Computed values

[r2SCAN meta-GGA] VFe2Be (Fm-3m, no. 225): formation enthalpy = -0.04 eV/atom
[r2SCAN meta-GGA] ZrSi2-type HfSi2: formation enthalpy = -0.56 eV/atom
[r2SCANh] Sr15NiGe16O48 (Imm2, no. 44): formation enthalpy = -2.38 eV/atom
[r2SCAN+rVV10] Cs8AgCu16V7Se32 (P1, no. 1): formation enthalpy = -0.77 eV/atom
[r2SCAN+rVV10] La5Sb4I (Immm, no. 71): formation enthalpy = -1.50 eV/atom
[r2SCAN+rVV10] MoF3 (R-3c, no. 167): formation enthalpy = -2.60 eV/atom
[r2SCAN+rVV10] AgAlSiSe4 (I-4, no. 82): formation enthalpy = -0.62 eV/atom
[r2SCAN meta-GGA] Sc3P2Te (P63/mmc, no. 194): formation enthalpy = -1.66 eV/atom
[r2SCAN+rVV10] HgIn2Se3 (P3m1): formation enthalpy = -0.43 eV/atom
[r2SCAN+rVV10] CuSbTe2 (Pnma, no. 62): formation enthalpy = -0.08 eV/atom
[r2SCAN+U] Ba2MnO4 (I4/mmm): formation enthalpy = -2.62 eV/atom
[r2SCAN+rVV10] Mo2SeS3 (P21/m, no. 11): formation enthalpy = -0.93 eV/atom
[HSE06 hybrid DFT] NaLi23Nb8O32 (Cm): formation enthalpy = -2.49 eV/atom
[r2SCAN+rVV10] Tl2Se2S (P21/c, no. 14): formation enthalpy = -0.20 eV/atom
[r2SCAN meta-GGA] Y2IrAl8 (P4/mmm, no. 123): formation enthalpy = -0.60 eV/atom
[r2SCAN meta-GGA] Pd6Ag5Sn (Pmmm, no. 47): formation enthalpy = -0.21 eV/atom
[r2SCAN+rVV10] ZnAlSbS (R3m): formation enthalpy = -0.53 eV/atom
[r2SCAN meta-GGA] Nb2Ru5Si3 (Cmc21, no. 36): formation enthalpy = -0.59 eV/atom
[r2SCAN meta-GGA] Ag18PdN6Se5O18 (P1, no. 1): formation enthalpy = -0.02 eV/atom
[r2SCAN meta-GGA] Zn7Hf8SbF48 (P-1): formation enthalpy = -3.45 eV/atom
[r2SCAN+rVV10] K2GeAs2 (Ibam): formation enthalpy = -0.51 eV/atom
[r2SCAN meta-GGA] La2MgNbO6 (P21/c, no. 14): formation enthalpy = -3.34 eV/atom
[r2SCAN+rVV10] SiTe (C2/m): formation enthalpy = 0.04 eV/atom
[r2SCAN meta-GGA] HfZr5C5 (C2/m), no spin: formation enthalpy = -0.94 eV/atom